CCSD(T)//ωB97X-D3(BJ) predicts that the gas-phase dissociative ionization e⁻ + CH2=C=O → CO⁺ + CH2 + 2 e⁻ (parent molecule: ketene) has a thermochemical threshold energy at 0 K of 17.26 eV.
PBE0-D3(BJ)//ωB97X-D3(BJ) predicts that e + GeH3Cl → Cl + GeH3+ + 2e (dissociative ionization, gas phase) (remark: not checked against measurements) has a thermochemical threshold energy at 0 K of 12.08 eV.
PBE0-D3(BJ)//ωB97X-D3(BJ) predicts that the dipolar dissociation (DD) channel e⁻ + BHI → I⁻ + [BH]⁺ + e⁻ (gas phase) (remark: not checked against measurements) has a thermochemical threshold energy at 0 K of 9.76 eV.
B2GP-PLYP-D3(BJ)//ωB97X-D3(BJ) predicts that the electron-induced loss of a singly charged hydrogen cation from gas-phase SiHClBr leaving neutral SiClBr and 2 free electrons (remark: not checked against measurements) has a thermochemical threshold energy at 0 K of 15.57 eV.